amorphous hydrogenated silicon-rich nitride (SiN:H) with 13 atomic percent hydrogen (simulation cell Si52N56H16), reaction Si-N + HBr → Si-Br + H-N of one molecule with one Si-N bond, for the bond with the lowest-energy transition state found by PBE0-D3(BJ) on r2SCAN+rVV10 geometries (remark: barely checked against measurements; the glass is a bond-switching model; probably about 0.2 eV too low, to judge by coupled cluster on molecules; the molecule may have easier ways to react; the attacked bond doesn't fully break) => barrier height from the molecule's lowest-energy configuration adjacent to the bond 0.09 eV
the aqueous cleavage of the Si-N bond of Si(OSiH3)2(NH2)-NHSiH3 (a cluster model of silicon oxynitride) by HF with H3PO4, 3 further explicit waters, etchant at 1 mol/L, its parts already together, associative path by r2SCAN-D4/SMD//B3LYP-D4 (remark: this method missed its lab check; probably overstates the barrier, as another protonated group would leave first; ωB97M-V's Si-N barriers are far below those from measured etch rates) => Gibbs free energy of activation ΔG‡ at 25 °C for the greatest climb from the reactants or any previously reached minimum 70.5 kJ/mol, log10 of the Eyring rate constant per bond (s⁻¹) at 25 °C and 1 M preassociated etchant 0.4
cassiterite (tin dioxide), Zn replacing Sn, charge -1, spin 1/2, about Cs symmetry, nucleus: Sn with 6 O at 2.06 to 2.07 Å, 3.72 Å from the atom with the most spin by DD-PBE0 on HSE06 geometries => Voronoi spin population of the atom 0.000 electrons
GaN [P63mc], recoiling N atom, wurtzite structure, bonded to 4 Ga, 192-atom cell at 0 K, kicked along [-0.79 -0.21 1 -0.34], 40° from pointing at a bonded neighbour, on a line that passes 1.2 Å from the Ga atom 1.5 Å ahead, one trajectory after a recoil of 42.8 eV by r2SCAN molecular dynamics => number of surviving Ga vacancies 0.00, number of surviving N vacancies 1, final N_int + N_off-site + N_antisite 2, number of same-species replacements 1, distance between the initial and final positions of the primary knock-on atom (PKA) 3.1 Å
•Ge≡Ge3 defect near the GeO2/Ge(110) interface, 0.9 Å into the Ge from interface 1, total charge 0, reaction: Ge• + H2 → Ge-H + H by r²SCAN (remark: one path at one site in one model; the released atom ends up bonded, not free; may include a change elsewhere in the stack; not checked against measurements) => initial-state energy on the reaction path, measured from the bare neutral dangling bond and isolated H2 0.05 eV, E_TS relative to neutral DB + H2(g) 0.83 eV, E_FS relative to neutral DB + H2(g) 0.17 eV
K_Ru in a-Ru70Ta30, unweighted average over sites by RPBE on r2SCAN geometries (remark: the same calculation in r2SCAN missed its lab check; a learned potential made the glass; some hops differ from the host atom's; only 1 site gave a value; sites were chosen for an easy hop of the host's atom) => vacancy-hop activation energy relative to Ru self-diffusion (migration barrier difference minus binding energy) -3.05 eV
rhombohedral YOF [R-3m], Si on F's site by DD-RSH-CAM (remark: this charge state isn't settled) => off-centre displacement of the Si atom at charge -5 0.81 Å
zirconia [Pca2_1], Fe interstitial by DD-RSH-CAM (remark: a lower state may be missing; a charge may not be stable; a further charge may be stable; the carriers may be the host's own; this method missed its lab check) => most positive stable charge state 5 e
gaseous MgCp(NHMe), name: (cyclopentadienyl)(methylamido)magnesium by binary-encounter-Bethe (BEB) theory on G0W0 levels//ωB97X-D3(BJ) (remark: this method missed its lab check) => maximum total electron ionization cross section σ_max 20.8 Å²
Al2O3 on GaN(0001), interstitial H (charge -1; 0.1 Å into the amorphous Al2O3 from the interface at the Ga face (0001) of GaN; nearest its centre are H at 0.0 Å, Ga at 1.8 Å and Ga at 2.0 Å) in a stack by PBEsol on HSE06 geometries (remark: atoms' shifts narrowly missed their lab check; one small model of the interface; the glass has partly ordered) => initial-state shift in the 2p binding energy of one gallium atom caused by the defect centered 1.8 Å away -0.73 eV, initial-state shift in the 2p binding energy of one gallium atom caused by the defect centered 2.0 Å away -0.57 eV, initial-state shift in the 2p binding energy of one gallium atom caused by the defect centered 2.1 Å away -0.55 eV, initial-state O 1s core-electron binding energy shift (ΔCEBE) induced by the defect on one atom lying 2.4 Å from its centre, the lower in value of 2 classes at that radius -0.73 eV, defect-induced O 1s core-level binding energy shift (initial-state approximation, single atom at 2.4 Å from the defect centre, higher-valued of 2 groups there) -0.48 eV, initial-state N 1s core-electron binding energy shift (ΔCEBE) induced by the defect on one atom lying 2.5 Å from its centre, the lower in value of 2 classes at that radius -0.90 eV
amorphous In-Ga oxide (In:Ga = 1:2), O atom (bonded to 3 In and 1 Ga; 2.53 Å from the defect) at an O vacancy holding one H (charge +1; as H on metal; the missing O was bonded to 1 In and 2 Ga; nearest metals Ga at 1.7 Å, In at 2.2 Å, Ga at 2.4 Å, In at 3.2 Å and Ga at 3.6 Å) by HSE06 on r2SCAN geometries (remark: such values missed their lab check; a learned potential made the glass) => electric quadrupole coupling constant C_Q of the O-17 nucleus 4.17 MHz
bare RuAl(110), ordered monolayer of the sulfonic acid C6H6O3S (R-SO3H → RSO3* + ½ H2, R = phenyl), 3.99 molecules per nm², 2 per cell by rev-vdW-DF2 (remark: this kind of calculation missed its lab check; r2SCAN+rVV10's magnetism here may be an artefact; such tilts were far too large) => mean tilt angle θ of the tails relative to the surface normal 6 degrees
splitting of adsorbed SiF into fluorine and silicon adatoms on the CoSi2(110) face with a mixed cobalt and silicon termination by optB88-vdW//rev-vdW-DF2 (remark: the same calculation in rev-vdW-DF2 missed its lab check) => activation barrier relative to the adsorbed reactant 1.28 eV
amorphous Ga-Zn oxide (Ga:Zn = 1:2), O atom (bonded to 1 Ga and 2 Zn; 2.64 Å from the defect) at an O vacancy (charge 0; the missing O was bonded to 1 Ga and 3 Zn; nearest metals Ga at 1.4 Å, Zn at 1.6 Å, Zn at 2.2 Å, Zn at 2.3 Å and Zn at 3.2 Å) by HSE06 on r2SCAN geometries (remark: such values missed their lab check; a learned potential made the glass) => electric quadrupole coupling constant C_Q of the O-17 nucleus 5.05 MHz
Co cluster (n = 4) deposited on α-cristobalite SiO2(101) with 4.9 Q³ (single) silanols per nm², lowest-energy geometry found, no chemical reaction with the support by GGA-PBEsol (remark: the same calculation in r2SCAN+rVV10 missed its lab check; rests on an intact structure that is metastable against reacting with the surface) => E_b = [n E_adatom/slab − E_cluster/slab − (n − 1) E_slab]/n 2.16 eV, formation energy per metal atom (reference: bulk metal) 2.85 eV, average binding energy per atom of the supported cluster, free-atom reference (positive = bound) 2.97 eV, splitting energy into 2-atom + 2-atom adsorbed clusters 2.84 eV
bare Ta(110), Cl atom (in Cl3Ta; bonded to Ta) of reacted TaCl5 (split into Cl3Ta (on Ta) and 2 × Cl (on Ta)), coverage 0.81 per nm² by r2SCAN ΔSCF on r2SCAN+rVV10 geometries (remark: its lab check passed, but had no case like this; other products may be lower) => Cl 2p3/2 BE (vs. E_F, one-point calibration to experiment) 198.63 eV
the reaction Ti(CH3CH(CH3)O)4* → Ti(CH3CH(CH3)O)3(CH3C(CH3)O)* + H* on Si-terminated C54-TiSi2(111) precovered with 4.4 I per nm², 1.82 nm² cell by harmonic transition-state theory on RPBE//rev-vdW-DF2 (remark: may be too fast, as any rise to the separated fragments isn't counted) => log10 of the unblocked reaction probability per gas-surface encounter at 300 °C (no blocking by the layer) -30.2
the first transition state in the aqueous cleavage of the Si-N bond of Si(NH2)2-NH in the ring Si(NH2)2NH(SiH2NH) (a cluster model of silicon nitride) by water (helped by H3PO4), 3 further explicit waters, etchant at 1 mol/L, associative path; at this point: Si-O forms by ωB97M-V/SMD//B3LYP-D4 => Wiberg index of the developing Si···O bond 0.11
pristine InP(110), F atom (bonded to Mo; one of 6 alike) of intact adsorbed MoF6, 0.68 nm⁻² coverage by r2SCAN on r2SCAN+rVV10 geometries => ground-state q_Bader(F) -0.53 e, difference between the highest and lowest initial-state F 1s shifts of like atoms 0.44 eV
Hf–O bond cleavage by H3PO4 in the hafnium silicate cluster model HfF3-OSi(OH)3 in aqueous solution, microsolvated by 3 extra waters, 1 mol/L etchant, metal binds the entering ligand first by PBE0-D3(BJ)/SMD//B3LYP-D4 (remark: this method missed its lab check; the metal has fewer neighbors than in many solids, so may react far more easily than its film; the metal may hold too few waters; ωB97M-V's barriers on metals are below measured ones; forms with a further bridge, which can be much lower, were left out) => Gibbs free energy of activation ΔG‡ at 25 °C for the greatest climb from the reactants or any previously reached minimum 46.1 kJ/mol, common logarithm of the transition-state theory (TST) rate per bond per second in 1 molar etchant at 25 °C 4.7
atomic F adsorbate on the Pd(111) slab, 10.1 F/nm² adlayer (6 per cell), weakest-bound atom in its most stable position, in the presence of the other adatoms by rev-vdW-DF2 (remark: metastable, as a structure with a displaced host atom lies lower) => vertical offset of F above the highest atoms of the clean substrate 1.60 Å, shortest F–Pd distance 2.13 Å, r(F···F) to the closest other F in the layer 2.76 Å, Bader effective charge of F -0.52 e
Si3N4 capped with SiO2, N atom (bonded to 1 N at 1.45 Å and 2 Si at 1.69 to 1.73 Å; 2.6 Å from the defect's centre; 5.2 Å into the amorphous Si3N4 from the interface) at interstitial O (charge 0; 2.9 Å into the amorphous Si3N4 from the interface) in a stack by PBEsol ΔSCF on HSE06 geometries (remark: atoms' shifts narrowly missed their lab check; one small model of the interface; atoms move off their sites) => N 1s core-level shift with respect to the mean binding energy in the interior of a-Si3N4 without the defect 1.17 eV, N 1s binding energy shift due to initial-state effects, relative to the line averaged over the interior of the amorphous Si3N4 before the defect is introduced 1.00 eV, final-state contribution to the N 1s core-level shift relative to the mean line inside defect-free amorphous Si3N4 0.17 eV
CuAu-I ordered InGaAs2 [P-4m2], Cr on Ga's site, net spin 3 μB at charge 0 and 4 μB at charge -1 by HSE (remark: such values missed their lab check) => emission FWHM at 0 K for hole capture in charge state -1 0.10 eV
ruthenium [Fm-3m], cleavage along the (311) plane, split where the atomic layer spacing is 1.14 Å by r²SCAN (remark: r2SCAN probably overstates the clean faces' magnetism) => rigid-body separation energy E_sep at a crack opening of 1.4 Å 4.419 J/m^2, rigid-body separation energy E_sep at a crack opening of 1.9 Å 5.441 J/m^2, rigid-body separation energy E_sep at a crack opening of 2.6 Å 6.210 J/m^2, rigid-body separation energy E_sep at a crack opening of 3.6 Å 6.602 J/m^2, ideal work of separation (rigid, fully separated) 6.734 J/m^2